{"formula": "InNOZn", "sg": "Pca21", "xc": "HSE06 with spin-orbit coupling where it matters, at 300 K", "HSE06 hole DOS mass [mₑ]": 3.12}
{"formula": "Sc3TaRu4", "sg": "I4/mmm", "xc": "r²SCAN", "volume [Å3/atom]": 16.1}
{"formula": "In3Sc3Zr2", "sg": "Immm", "xc": "r²SCAN", "bulk modulus B [GPa]": 79}
{"formula": "AsCuGeTe", "sg": "R3m", "xc": "r²SCAN", "r2SCAN BTE mean free path Λ50 at 50% thermal conductivity accumulation at room temperature [nm]": 66.0, "four-phonon scattering fraction for heat-carrying modes at room temperature from the Boltzmann transport equation with r2SCAN [%]": 11.5}
{"formula": "CaIn6Ni4", "sg": "I-42m", "xc": "anisotropic Eliashberg theory in r2SCAN", "superconducting transition temperature from anisotropic Eliashberg theory in r2SCAN, including any correction for spin-orbit coupling [K]": 0.0}
{"formula": "In3N4Sc", "sg": "Cm", "xc": "r²SCAN", "crystallographic density Dx [g/cm^3]": 6.05, "E_hull (compound itself excluded from the hull) [meV per atom]": 80, "crystal binding energy relative to isolated atoms [eV per atom]": 4.33}
{"formula": "GeTe4Zr", "sg": "Cmc21", "xc": "HSE06+D3", "calculated minimum direct band gap [eV]": 0.64, "crystallographic density Dx [g/cm^3]": 6.85, "E_hull (compound itself excluded from the hull) [meV per atom]": -19}
{"formula": "C2HfZr3", "sg": "R-3m", "xc": "r²SCAN", "rms group velocity of electrons at the Fermi energy [10⁵ m/s]": 4.28, "a-axis plasma frequency [eV]": 2.76, "plasma frequency along the b axis [eV]": 2.76, "plasma energy along the c direction [eV]": 3.07}